- elementary step CH<sub>3</sub>CH(CH<sub>3</sub>)NCCH<sub>2</sub>* → CH<sub>3</sub>CH(CH<sub>3</sub>)N* + CH<sub>2</sub>C* on NiAl(110) with mixed Al/Ni termination: harmonic transition-state theory on RPBE//rev-vdW-DF2 log10 of the forward rate constant in s⁻¹ at 200 °C 0.9, log10 of the forward rate constant in s⁻¹ at 300 °C 3.0, log10 of the forward rate constant in s⁻¹ at 400 °C 4.5, log10 k<sub>b</sub> (s⁻¹ per site, unit coverages) at 300 °C 0.2, base-10 logarithm of the reactive sticking coefficient at 300 °C -13.2
- electron-induced ion-pair dissociation of gaseous CF<sub>2</sub>CFCF<sub>2</sub> into CF<sub>2</sub>⁺ and C<sub>2</sub>F<sub>3</sub>⁻, parent molecule: pentafluoroallyl radical: ωB97M-V//ωB97X-D3(BJ) (remark: not checked against measurements) thermodynamic threshold energy at 0 K 12.24 eV
- zinc-blende AlAs (space group F-43m), W on Al's site, charge +1, 2 unpaired electrons, no free-carrier scattering, 1e20 defects/cm³: HSE06 (partly with r2SCAN force constants) + T-matrix and Boltzmann transport (remark: the same calculation in r2SCAN missed its lab check on dopants that give free carriers; the defect's scattering is probably a little low; leaves out scattering by the defect's spin or reorientation) mean phonon relaxation rate due to defect scattering at 0.5 THz 0.083 ns⁻¹, mean phonon relaxation rate due to defect scattering at 1 THz 2.0 ns⁻¹, mean phonon relaxation rate due to defect scattering at 1.5 THz 26 ns⁻¹, mean phonon relaxation rate due to defect scattering at 2 THz 200 ns⁻¹, mean phonon relaxation rate due to defect scattering at 3 THz 61 ns⁻¹, mean phonon relaxation rate due to defect scattering at 4 THz 55 ns⁻¹
- carborundum (space group #186), substitutional Ti on the Si site at the (3,1) single Shockley stacking fault on the (0001) plane, 4H stacking, Zhdanov numbers ordered toward the Si-polar face, net charge 0, vs. its bulk k site: HSE06 on r2SCAN geometries (VASP) (remark: not checked against measurements) segregation energy E<sub>seg</sub> (negative if favorable) in locally cubic stacking, 0.9 Å from the fault center on the anion-face side 0.093 eV, site energy at 1.6 Å from the fault center toward the cation face (hexagonal stacking) 0.072 eV, site energy at 4.1 Å from the fault center toward the cation face (hexagonal stacking) -0.015 eV
- amorphous SiO<sub>2</sub> with 4.1×10¹⁴ OH/cm², reaction [C2H3O2]* + MoO2Cl2 → Cl* + [C2H3O2]MoO2Cl at a full inhibitor layer of acetic acid (bound by AcOH + OH* → C2H3O2* + H2O; 3.4 per nm²), supercell area of 1.45 nm²: r2SCAN+rVV10 (remark: not checked against measurements; one patch of a glass that a learned potential made; the slab has a lower form) ΔE<sub>rxn</sub> (separated reactants → separated products) 0.30 eV
- aqueous conversion of [Hf(C10H12N2O8)(H2O)2] (dodecahedral, singlet, ligand bound by 2 amine N and 4 carboxyl O) to [Hf(C10H12N2O8)(H2O)] (pentagonal bipyramidal, singlet, ligand bound by 2 amine N and 4 carboxyl O), balanced by liquid water; ligand, in any protonation state: ethylenediaminetetraacetate: LC-ωPBE-D3(BJ)/SMD//B3LYP-D4 with no outer waters (remark: not checked against measurements) change in standard Gibbs free energy at 25 °C 13.0 kJ/mol
- zinc-blende GeSi (space group F-43m), Ce on Si's site: r²SCAN (remark: the spin is unsure) number of unpaired electrons in the +1 charge state 1, number of unpaired electrons in the -1 charge state 1, Ce local moment for q = +1 (PAW sphere) 0.93 μ_B, Ce local moment for q = -1 (PAW sphere) 0.95 μ_B
- Tl + Tl system (two neutral atoms in free space), lowest electronic state found, relative to the separated-atom limit: scalar-relativistic ωB97M-V (remark: not checked against measurements; lacks spin-orbit coupling, which matters here) pair potential V(r) at r = 1.2 Å 177.4 eV, pair potential V(r) at r = 1.3 Å 116.9 eV, pair potential V(r) at r = 1.4 Å 76.52 eV, pair potential V(r) at r = 1.5 Å 50.00 eV, pair potential V(r) at r = 1.6 Å 32.64 eV, pair potential V(r) at r = 1.8 Å 13.68 eV